Simulation summary

Q: What does r2SCAN on HSE06 geometries give for a chromium substitutional on hafnium in HZO (HfZrO4) (Pc, No. 7) (polar orthorhombic phase, Hf and Zr in alternate (001) planes, charge -1, spin 3/2, about C1 symmetry, nucleus: Zr with 7 O at 2.04 to 2.27 Å, 3.36 Å from the atom with the most spin) (remark: hardly checked against measurements for such a metal; the isotropic part lacks core polarization; in a test radical the isotropic part was over 25% off the all-electron value)?
A: The axial ⁹¹Zr hyperfine coupling b (A∥ = a + 2b) is -0.28 MHz.

Task: estimate the PBEsol on HSE06 geometries result for a phosphorus substitutional on silicon adjacent to a missing oxygen atom in zircon-type ZrSiO4 (charge 0, spin 1/2, about Cs symmetry, nucleus: Zr with 7 O at 2.12 to 2.28 Å, 3.67 Å from the atom with the most spin) (remark: hardly checked against measurements for such a metal; the orbital term is left out, and may be large; the isotropic part lacks core polarization).
Answer: axial ⁹¹Zr hyperfine coupling b (A∥ = a + 2b) 7.52 MHz

Q: What does PBEsol on HSE06 geometries give for a lanthanum substitutional on zirconium adjacent to a niobium substitutional on zirconium in monoclinic zirconia (charge +1, spin 1/2, about C1 symmetry, nucleus: Zr with 7 O at 2.03 to 2.26 Å, 2.26 Å from the atom with the most spin) (remark: a lower, rearranged state exists; the isotropic part lacks core polarization)?
A: The axial ⁹¹Zr hyperfine coupling b (A∥ = a + 2b) is 0.15 MHz.

Task: estimate the hybrid DFT (HSE06) result for Ge on Si's site next to Zr on Si's site in alpha-quartz SiO2 (P3221) (charge -1, spin 1/2, about C1 symmetry, nucleus: Zr with 5 O at 1.92 to 2.57 Å, part of the defect, 3.15 Å from the atom with the most spin) (remark: a lower, rearranged state exists; the isotropic part lacks core polarization).
Answer: axial ⁹¹Zr hyperfine coupling b (A∥ = a + 2b) -0.29 MHz

Q: What does hybrid DFT (HSE06) give for a carbon substitutional on nitrogen adjacent to a zirconium substitutional on aluminum in wurtzite aluminum nitride (P63mc, No. 186) (charge +1, spin 1/2, about C3v symmetry, nucleus: Zr with 3 N at 2.04 Å and 1 C at 2.10 Å, part of the defect, 2.1 Å from the atom with the most spin) (remark: the isotropic part lacks core polarization)?
A: The axial ⁹¹Zr hyperfine coupling b (A∥ = a + 2b) is -22.9 MHz.

Q: What does hybrid DFT (HSE06) give for a carbon substitutional on aluminum adjacent to a zirconium substitutional on aluminum in sapphire (alumina) (charge +1, spin 1/2, about C3 symmetry, nucleus: Zr with 6 O at 2.00 to 2.10 Å, part of the defect, 3.07 Å from the atom with the most spin) (remark: this charge is never the stable one; the isotropic part lacks core polarization)?
A: The axial ⁹¹Zr hyperfine coupling b (A∥ = a + 2b) is -0.44 MHz.